- manganese titanium telluride Mn₂TiTe₄ (No. 12): r²SCAN+rVV10 shear modulus 27 GPa, tensile modulus 69 GPa
- CdAg₂SiSe₄ (No. 31): HSE06 calculated smallest valence-to-conduction band separation at the same k-point 1.45 eV, calculated energy gap including spin-orbit interaction 1.45 eV, D_calc 5.38 g/cc, decomposition energy (negative if stable) -7 meV/atom